At the LAK on r2SCAN geometries level, 4H-SiC (space group P6₃mc) in which Sn replaces 6.25% of the C atoms (3.0×10²¹ cm⁻³) (dopants: neutral and periodic, site: hexagonal, neighbors: 4 Si, lattice: undoped r2SCAN, site symmetry: 3m, SOC: off) (remark: not checked against measurements; another form is close in energy, and other methods may prefer it; the doped cell is a semimetal) shows a calculated mean energy of the second-lowest impurity band in the gap (above the valence band edge) of 1.22 eV, a calculated bottom of the second-lowest impurity band in the gap (above the valence band edge) of 0.81 eV, a calculated top of the second-lowest impurity band in the gap (above the valence band edge) of 1.64 eV, a filling of the second-lowest impurity band in the gap of 100 %, a share on Sn of the second-lowest impurity band in the gap of 34 % and a share on Sn's neighbors of the second-lowest impurity band in the gap of 21 %.
According to DD-RSH-CAM, substitutional Cr on the Sc site (Cr(Sc)) in ordered Sc0.125Al0.875N (#8) (chemically ordered alloy) (remark: a charge may not be stable; this method missed its lab check) has a highest stable charge of 2 e.